r2SCAN run on Al2Co [P-3m1, trigonal] finished: N(E) within ~0.2 eV of EF = 0.456 states/eV per atom, average electron speed at the Fermi level = 5.286 10⁵ m/s, near-EF spin polarization = -25.35 %, largest local spin magnetic moment μ_spin = 1.041 Bohr magnetons
PW91 run on MoReS4 [Pm], -1% uniaxial strain along [100] finished: N(E) within ~0.2 eV of EF = 0.521 states/eV per atom